Simulation summary

* pair of neutral Mn and Sn atoms in vacuum, lowest electronic state found: scalar-relativistic r²SCAN HOMO energy at 2.2 Å -4.88 eV, HOMO energy at 2.4 Å -4.64 eV
* the gas-phase ligand exchange MoO2F2 + Si2H6 → MoH(O)2F + SiH3SiH2F: transition-state theory with Eckart tunneling on CCSD(T)//ωB97X-D3(BJ) (remark: not checked against measurements; its basis overbinds saddles with such heavy atoms, so the barrier is probably too low) log₁₀[k_∞(100 °C)/(cm³ molec⁻¹ s⁻¹)] -23.3, log₁₀[k_∞(200 °C)/(cm³ molec⁻¹ s⁻¹)] -21.4, log₁₀[k_∞(300 °C)/(cm³ molec⁻¹ s⁻¹)] -20.1, log₁₀[k_∞(400 °C)/(cm³ molec⁻¹ s⁻¹)] -19.2
* gaseous AlMe(NH3), name: ammine(methyl)aluminium: PBE0-D3(BJ)//ωB97X-D3(BJ) (remark: not checked against measurements) first vertical ionization energy 6.44 eV, IP_ad 6.14 eV
* monoclinic HfO2 (P21/c), Sr on Hf's site next to interstitial H, net spin 1 μB at charge 0 and 0 μB at charge -1: DFT-HSE06 (remark: one charge is never the lowest (negative U)) acceptor ionization energy (0/1-) 0.94 eV, E_c − ε(0/1-) 4.78 eV
* IrAl3 (P6_3/mmc, #194): rev-vdW-DF2 E_f -0.65 eV atom⁻¹
* clean monoclinic ZrO2(-111) slab, surface O atom (bonded to 2 Zr, and to Si of the adsorbate; 0.1 Å above the adsorbate-free surface's top heavy atom) beside reacted SiHMe3 (split into C3H9Si (on O) and H (on Zr)), coverage 0.75 per nm²: r²SCAN ΔSCF on r²SCAN+rVV10 geometries (remark: its lab check passed, but had no case like this; other products may be lower) O 1s binding energy (referenced to the vacuum level of the adsorbate-free surface, calibrated to one measured line) 536.06 eV, ΔE_B(O 1s) relative to the substrate line 0.91 eV, O 1s core-level shift excluding final-state screening, relative to the same line of the substrate 0.21 eV, O 1s core-level shift from the substrate line (final-state part only) 0.70 eV
* α-cristobalite SiO2(101) with 4.9 single silanols per nm², reaction O-H* + HfCl4 → O-HfCl3* + HCl, 1.63 nm² cell: HSE06-D3(BJ)//r²SCAN+rVV10 (remark: r2SCAN+rVV10 missed its lab check on barriers; a higher saddle may lie on the way) reaction barrier from the adsorbed state 0.31 eV, apparent barrier (transition state vs. separated reactants) -0.91 eV
* O vacancy near the interface of Hf0.5Zr0.5O2 on SiO2 on Si(001), 1.7 Å into the amorphous SiO2 from interface 3, the second interface of SiO2 with Hf0.5Zr0.5O2, at a site bonded to 2 Si: DFT-r2SCAN (remark: one site in one model; not converged with the cell's size; the same calculation in HSE06 missed its lab check) defect effective U parameter centered on charge state +1 -1.85 eV
* pristine Pt(111), aniline adsorbed, 1.07 nm² cell: rev-vdW-DF2//r²SCAN+rVV10 (remark: this method missed its lab check on desorption; its electronic state is in doubt) non-dissociative adsorption energy (negative if bound) -2.17 eV
* aqueous conversion of [In(C6H5O7)(OH)(H2O)2]⁻ (distorted octahedral, singlet, ligand bound by 1 alcohol OH and 2 carboxyl O, protonated at coordinated alcohol O) to [In(C6H5O7)(OH)(H2O)]⁻ (trigonal bipyramidal, singlet, ligand bound by 1 alcohol O and 2 carboxyl O, protonated at carboxyl O), balanced by liquid water; ligand, in any protonation state: citrate: ωB97M-V/SMD//B3LYP-D4 with no outer waters (remark: not checked against measurements) ΔG° at 25 °C 15.1 kJ mol⁻¹
* H/Si0.5Ge0.5(100)-(2×1) (two H per dimer, one on each atom), HfCl4 adsorbed, 1.22 nm² cell, gas at 10 Pa: transition-state theory on optB88-vdW//r²SCAN+rVV10 (remark: not checked against measurements; one random arrangement of the alloy) log10 of the equilibrium site occupancy (fraction of sites) by the intact molecule at 250 °C, neglecting reactions -7.3
* the reaction 1/2 [CoCl2]2(g) + 8 SiH2Cl2(g) → CoSi2(s) + 6 SiHCl3(g) + 5 H2(g): ωB97M-V with measured sublimation enthalpies and rev-vdW-DF2's formation energy of the solid (remark: this method missed its lab check) ΔH(298 K) of reaction -3.83 eV
* loss of H⁻ from RhHF2 on gas-phase electron attachment to leave neutral RhF2: PBE0-D3(BJ)//ωB97X-D3(BJ) (remark: not checked against measurements) thermodynamic threshold energy at 0 K 1.44 eV
* breithauptite (NiSb) (P63/mmc), (10-10) top surface, current along [-12-10], single crystal with fully diffuse surfaces: r²SCAN + a Boltzmann size-effect model (remark: not checked against measurements; its bulk resistivity comes from a calculation that missed its lab check) resistivity at 295 K for a film thickness of 5 nm 16.1 μΩ·cm, resistivity at 295 K for a film thickness of 10 nm 12.3 μΩ·cm, resistivity at 295 K for a film thickness of 20 nm 10.1 μΩ·cm
* pristine W(110), reaction CH3SO3* → CH3* + SO2* + O* at a full inhibitor layer of methanesulfonic acid (bound by MeSO3H → CH3SO3* + ½ H2; 6.1 per nm²), 1.48 nm² cell: rev-vdW-DF2//r²SCAN+rVV10 (remark: r2SCAN+rVV10 missed its lab check on layers' densities and losses; other bonds change too) activation energy 1.30 eV, largest barrier from a minimum on the path itself 2.67 eV
* interstitial O in non-crystalline Ga-Zn oxide of metal ratio Ga:Zn = 1:2, charge 0, as a peroxide ion, with O bonded to Ga at 1.95 Å, Zn at 2.07 Å, Zn at 2.25 Å, and O bonded to Zn at 2.07 Å, Zn at 2.09 Å: DFT-r2SCAN (remark: a learned potential made the glass) bond distance R_O–O 1.501 Å, largest harmonic vibrational wavenumber with only the defect atoms free to move 818 cm⁻¹, average Bader effective charge of the O in question -0.71 e